DFT results

We ran HSE on TaRu3Si2 [P4/mmm, No. 123] (remark: doubtful: the average over energy may be far from the value at the Fermi level itself, and can even change the other way) and found that its near-Fermi-level density of states (DOS, window half-width ≈ 0.4 eV) is 0.420 states/eV per atom.
We ran mBEEF on Co3Si2Ge [P-3m1, No. 164] and found that its net magnetization is 0.5 μ_B/atom.
When Na substituting for Al in MgAl2O4 [Cmcm] (12.5% Na) is calculated with r²SCAN, the lattice parameter a is 2.811 Å, the b lattice parameter is 9.367 Å, the lattice parameter c is 9.451 Å, the average nearest-neighbor distance at the 6-coordinate dopant site is 2.172 Å and the relative change in volume per atom is 4.287 %.
We ran HSE on the (11-20) surface of Ca2AuO2Br [R-3m] (7.5 Å film) and found that its surface energy σ is 0.7 J/m2.